Calculated properties

Compound & System & Method & Remark & Result \\
\hline
RuCp2 adsorbed on aminated monoclinic HfO2(001), with 3.8 bridging NH2 and 3.8 bridging OH per nm² & coverage 0.95 per nm², intact & HSE06-D3//r2SCAN+rVV10 & not checked against measurements; the surface is metastable, as it has a lower form & adsorption energy, defined as E(adsorbate/surface) − E(surface) − E(free adsorbate) -0.84 eV \\
Cr(CO)6 adsorbed on OH-terminated amorphous SiO2 (4.1 OH nm⁻²) & coverage 0.69 per nm², intact & r2SCAN+rVV10 & this method missed its lab check; one small patch, and a learned potential made the glass; the surface is metastable, as it has a lower form & adsorption energy, defined as E(adsorbate/surface) − E(surface) − E(free adsorbate) -0.74 eV \\
EtOH adsorbed on bare Si(100), with buckled dimers (p(2×2)) & coverage 0.85 per nm², intact & HSE06-D3//r2SCAN+rVV10 & the same calculation in r2SCAN+rVV10 missed its lab check & adsorption energy, defined as E(adsorbate/surface) − E(surface) − E(free adsorbate) -1.29 eV \\
tetramethylethylenediamine adsorbed on hydroxylated α-Al2O3(0001), with 15.3 bridging OH per nm² & coverage 0.73 per nm², intact & rev-vdW-DF2//r2SCAN+rVV10 & not checked against measurements & adsorption energy, defined as E(adsorbate/surface) − E(surface) − E(free adsorbate) -1.09 eV \\
COS adsorbed on bare Ru(0001) & coverage 0.99 per nm², intact & vdW-DF2 & the same calculation in r2SCAN+rVV10 missed its lab check; at best metastable, as a reacted form is lower in r2SCAN+rVV10 & adsorption energy, defined as E(adsorbate/surface) − E(surface) − E(free adsorbate) -0.34 eV \\
atomic O adsorbed on bare β-Si3N4(10-10) & coverage 0.76 per nm² & ωB97M-V//r2SCAN+rVV10 & not checked against measurements; a bond of the surface opens & adsorption energy, defined as E(adsorbate/surface) − E(surface) − E(free adsorbate) -5.78 eV; E_ads (vs. ½ O2) -3.11 eV \\